Simulation summary

PBE+U run on SrNiCr3O8 (space group R-3m) finished: magnetic moment per atom = 0.61 μB per atom
DFT-PBEsol run on γ′-Fe4C (space group Pm-3m), ferromagnetic order finished: magnetic moment per atom = 1.64 μB per atom
DFT-PBEsol run on Ba2RuSnO6 (space group P4/mmm) finished: magnetic moment per atom = 0.07 μB per atom
DFT (LDA) run on NbMoCo6 (space group P-6m2) finished: magnetic moment per atom = 0.00 μB per atom
DFT (r2SCAN) run on CaNiP2O7 (space group P-1) finished: magnetic moment per atom = 0.18 μB per atom
PBE+U run on MgAgNiF6 (space group P-31c) finished: magnetic moment per atom = 0.33 μB per atom
DFT (r2SCAN) run on Co2SiO4 (space group Fd-3m), +2.4% (110) biaxial strain, out-of-plane dimension fixed finished: magnetic moment per atom = 0.86 μB per atom
WC run on Li4Co3OF8 (space group Cm), -1% biaxial strain in the (100) plane finished: magnetic moment per atom = 0.56 μB per atom